With DFT-r2SCAN, we obtain for an O atom (bonded to 3 In and 1 Zn; 3.41 Å from the defect) at an O vacancy (charge +2; the missing O was bonded to 2 In and 2 Zn; nearest metals Zn at 2.2 Å, Zn at 2.7 Å, In at 2.8 Å, In at 3.0 Å and Zn at 3.1 Å) in amorphous In-Zn oxide (In:Zn = 1:2) (remark: such values missed their lab check; a learned potential made the glass) a quadrupole coupling C_Q of ¹⁷O of 2.22 MHz and a field-gradient asymmetry η of 0.64.
Calculations on an O atom (neighbours In at 2.05 Å (which has 4 O), Zn at 2.08 Å (5 O), In at 2.20 Å (6 O), In at 2.26 Å (6 O); 1.77 Å from the defect) at an O vacancy (charge +2; the missing O was bonded to 4 In; nearest metals In at 2.0 Å, In at 2.2 Å, In at 2.3 Å, In at 2.3 Å and Ga at 3.4 Å) in a-In–Ga–Zn–O with cation ratio In:Ga:Zn = 10:1:1 with DFT-r2SCAN (remark: such values missed their lab check; a learned potential made the glass) yield a quadrupole coupling C_Q of ¹⁷O of -2.50 MHz and a field-gradient asymmetry η of 0.68.
With rev-vdW-DF2//r²SCAN+rVV10, we obtain for the ligand transfer F* + AlCl(CH3)2 → Cl* + AlF(CH3)2, which hands Cl to a top Hf atom (originally bonded to 6 F) on (-111) facet of HfF4 (1.78 nm² surface cell) (remark: not checked against measurements) an energy of the most strongly bound state found (relative to the separated reactants) of -1.52 eV and a reaction energy (from the most strongly bound state found to the separated products) of 1.51 eV.
With rev-vdW-DF2, we obtain for Zr/W2N(001) (single adatom, clean surface, tetragonal β-Mo2N structure type) (remark: the surface is metastable, as it has a lower form) a distance to the nearest N atom (at the easiest hop's saddle) of 2.54 Å, a height above the clean surface's outermost atom (at the easiest hop's saddle) of 1.75 Å, a Bader charge (at the easiest hop's saddle) of 0.81 e and a magnitude of its Hirshfeld spin moment (at the easiest hop's saddle) of 0.00 μB.
With rev-vdW-DF2, we obtain for the band of the antisymmetric Si-H stretch of SiH2 bonded to Cl and Si (one mode per cell) at the reacting site after the step SiH2Cl2(g) → SiH2Cl* + Cl* (at two neighbouring top atoms (bare Si and bare Si)) on otherwise H-covered Si(111) (1.2 nm² cell) (remark: the product may have lower forms) a harmonic wavenumber of 2151 cm-1.
With r²SCAN+rVV10//rev-vdW-DF2, we obtain for the elementary step Ta(CH3)2(NH)Cl2(ad) → Ta(CH3)2Cl2(ad) + NH(ad) on ε-TaN(10-11) terminated by N atoms (remark: this method puts whole depositions too far uphill) a reaction energy (each species adsorbed separately) of -0.47 eV.
Calculations on nitrogen on the oxygen site with added hydrogen near the interface of a-HfO2 on a-In3GaZn2O8 (0.5 Å into the a-In3GaZn2O8 from interface 1) with DFT-r2SCAN (remark: one site in one model; a metastable level in HSE06; the glass itself may hold the carrier; the passivant doesn't stay bonded at the defect; a nearby site is lower; a lower state of another sort isn't counted; includes a wider rearrangement of the stack; the same calculation in HSE06 missed its lab check) yield a transition level above valence band of amorphous In3GaZn2O8 (+5/+4) of 0.32 eV and a transition level above valence band of amorphous In3GaZn2O8 (+4/+3) of 1.01 eV.
Calculations on diffusion of the substitutional Zn–V_Al complex along the [1-10]-axis Σ3 (112) symmetric tilt grain boundary of IrAl (CsCl type) with RPBE (remark: not checked against measurements) yield a segregation energy from the same defect in bulk IrAl (negative if bound) of 0.35 eV.
Calculations on Y on Hf's site next to Zr on Hf's site in HfO2 in Pca21 (charge 0, spin 1/2, about C1 symmetry, nucleus: O with 2 Hf at 2.02 to 2.13 Å and 1 Y at 2.43 Å, 2.35 Å from the atom with the most spin) with DFT-HSE06 (remark: the electron may be partly the host's own) yield a net p spin on the atom (in its PAW sphere) of 0.308 electrons.
Calculations on the etch step (*NH)(*O)Si(OH)2 + H2O(g) → (*O)Si(OH)3 + *NH2 (H2O breaking the Si-N back bond, with a neighbouring group of the surface as the proton's relay; once the site has reacted with 1 H2O) on amorphous Si2N2O surface with 1.7 NH2/nm², 3.4 OH/nm² and 3.4 NH/nm² (initial d(Si-O) = 1.62, 1.63, 1.66 Å and d(Si-N) = 1.71 Å at the reacting Si, 1.71 Å bond broken, cell area 1.18 nm²) with HSE06-D3(BJ)//r²SCAN+rVV10 (remark: one patch of a glass that a learned potential made; one site of one small amorphous model; the surface is metastable, as it has a lower form) yield a theoretical gap of the thin slab with its surface states (before the step) of 5.05 eV, a highest occupied level of the slab (before the step, relative to vacuum) of -5.99 eV and a lowest unoccupied level of the slab (before the step, relative to vacuum) of -0.93 eV.
With B2GP-PLYP-D3(BJ)//ωB97X-D3(BJ), we obtain for the gas-phase dissociation Nb(tBu)Cl4 → Nb(tBu)Cl3 + Cl (remark: not checked against measurements) a bond dissociation energy at 0 K of 3.03 eV.
Calculations on one NH3 molecule in non-crystalline As2Se3 (at the limiting aperture of a single model cell, centered 1.48 Å from the closest atom of the undeformed glass, with a nearest contact of 2.31 Å from diffusant H to network Se) with PBE0-D3(BJ) on r²SCAN+rVV10 geometries (remark: not checked against measurements; a learned potential made the glass; one of the path's saddles is unconfirmed, so the barrier may be too low; a lower path may be missing) yield a barrier to permeation (highest point of the easiest path through the glass, relative to the free gas) of 0.52 eV and a barrier to diffusion (highest point of the easiest path through the glass, relative to the lowest site) of 1.09 eV.
Calculations on the aqueous reaction CH3C(O)OOH + H12Si6 (SMILES [SiH2]1[SiH2][SiH2][SiH2][SiH2][SiH2]1) → CH3COOH + H12OSi6 (SMILES O1[SiH2][SiH2][SiH2][SiH2][SiH2][SiH2]1) (purely implicit solvation in pure water, undissociated molecules at 1 M) with LC-ωPBE-D3(BJ)/SMD//B3LYP-D4 (remark: checked against only a few measurements) yield a Gibbs energy of reaction at 25 °C of -470.2 kJ/mol.
Calculations on an In atom (bonded to 6 O at 2.11 to 2.39 Å) in a-In–Ga–Zn–O with cation ratio In:Ga:Zn = 1:3:2 (defect-free, melt-quenched sample 8) with DFT-r2SCAN (remark: such values missed their lab check, which had only other elements; a learned potential made the glass; the sign means little, as η is near 1) yield a quadrupole coupling C_Q of ¹¹⁵In of 253 MHz and a field-gradient asymmetry η of 0.98.
Calculations on an O atom (bonded to 3 Ga; 3.06 Å from the defect) at interstitial H (charge -1; as a hydroxyl; nearest metals Ga at 2.4 Å, Ga at 2.4 Å, Ga at 2.6 Å, Ga at 2.6 Å and Ga at 2.6 Å) in amorphous Ga2O3 (a-Ga2O3) with DFT-r2SCAN (remark: not checked against measurements; a learned potential made the glass; metals trap two of the electrons; includes a lasting rearrangement of the glass; without the cell's charged background, about 0.2 eV higher per unit of positive charge; with the core hole its sign may differ) yield an initial-state O 1s binding-energy shift (relative to its element's mean in the defect-free film) of 0.29 eV and an initial-state O 1s binding-energy shift (relative to the same atom without the defect) of -0.30 eV.
Calculations on the Al_B–B_N complex in hexagonal BN (at the measured lattice, charge -1, spin 1/2, about Cs symmetry, nucleus: N with 2 B at 1.41 Å and 1 Al at 1.77 Å, 3.13 Å from the atom with the most spin, mean of 2 alike) with PBEsol on HSE06 geometries yield an isotropic ¹⁴N hyperfine coupling a of 4.21 MHz, an axial ¹⁴N hyperfine coupling b (A∥ = a + 2b) of 0.98 MHz, a quadrupole coupling eQVzz/h of ¹⁴N of -1.86 MHz and a net spin on the atom (in its Voronoi cell) of 0.016 electrons.
With G0W0@ωB97X-D3(BJ)//ωB97X-D3(BJ), we obtain for gaseous ZnCl2(SMe2) (name: dichloro(dimethyl sulfide)zinc) a binding energy of occupied level 1 (counted from the highest, with levels of like energy grouped) of 10.2 eV.
Calculations on one Ar atom in hydrogenated silicon-rich silicon nitride (SRN, a-SiN:H, H atomic fraction 13%) represented by Si52N56H16 (at one cell's bottleneck, in a ring of 6 Si and 5 N atoms, centred 0.92 Å from the nearest atom of the undisturbed glass, closest contact Ar to N 2.52 Å) with r²SCAN+rVV10 (remark: the glass is a bond-switching model; bonds of the glass change) yield a length of the hop over the barrier of 4.4 Å, a largest net move of an atom of the glass in the hop over the barrier of 1.2 Å, a barrier of that single hop from its shallower side (at coarser settings) of 0.48 eV and a barrier of that single hop from its deeper side (at coarser settings) of 2.82 eV.
Calculations on a Ga atom (bonded to 5 O; to 4 O without the defect; 2.49 Å from the defect) at interstitial H (charge -1; as a hydroxyl; nearest metals Ga at 2.3 Å, In at 2.5 Å, Ga at 2.5 Å, In at 2.6 Å and In at 2.9 Å) in a-In–Ga–Zn–O with cation ratio In:Ga:Zn = 3:2:1 with DFT-r2SCAN (remark: such values missed their lab check; a learned potential made the glass; metals trap two of the electrons, and in HSE06 such forms are almost never as stable as charge +1; includes a lasting rearrangement of the glass) yield a quadrupole coupling C_Q of ⁷¹Ga of 26.8 MHz and a field-gradient asymmetry η of 0.63.
With r²SCAN+rVV10, we obtain for the band of the Si-O stretch of OH bonded to Si (the lower in wavenumber of 2 such; one mode per cell) at the reacting site after the step O-H* + SiMe2(NMe2)2 → O-SiMe(NMe2)2* + CH4 on a-SiO2 (4.1 OH/nm²) (cell area 1.5 nm²) (remark: one small patch, and a learned potential made the glass; the product may have lower forms) a mean length of the stretching bonds of 1.626 Å and a Cartesian force constant between the bond's two atoms (along the bond) of 25.9 eV/Å².
With BEEF-vdW on rev-vdW-DF2 geometries, we obtain for an ordered monolayer of the thiol C2H6S (R-SH → RS* + H*, R = ethyl, H* on a surface anion) on clean GaN(10-10) surface (grafting density 2.43 molecules/nm², 2 per simulation cell) (remark: not checked against measurements) a reaction energy per molecule (from the uncoated surface and the gas, negative if favourable) of -2.55 eV.
Calculations on F on O's site next to interstitial H in ZrSiO4 in I41/amd (charge -1, spin 1/2, about C1 symmetry, nucleus: O with 1 Si at 1.61 Å and 2 Zr at 2.20 to 2.23 Å, 2.23 Å from the atom with the most spin) with r²SCAN on HSE06 geometries (remark: the sign means little, as η is near 1) yield a quadrupole coupling eQVzz/h of ¹⁷O of -2.47 MHz.
With DFT-r2SCAN, we obtain for N at the [001] Σ17 (410) symmetric tilt GB in fcc Cu (interstitial, 3.79 solute atoms/nm²) a shortest N-Cu distance of 1.87 Å, a Bader charge of the N solute of -1.26 e and an expansion normal to the boundary, relative to the clean one of 0.20 Å.
Calculations on dissociation of adsorbed Ir(hfac)(CO)2 into adsorbed Ir(hfac)(CO) and adsorbed CO on Ir(211) carrying 7.7 preadsorbed O atoms per nm² (1.82 nm² cell, hfac: hexafluoroacetylacetonate) with optB88-vdW//rev-vdW-DF2 (remark: the same calculation in rev-vdW-DF2 missed its lab check on clean surfaces' barriers; the barrier may be far too high, as the path may not begin at the reactant's lowest pose) yield an activation barrier from the adsorbed reactant of 0.90 eV and an energy of the transition state relative to the gas-phase reactant of -0.74 eV.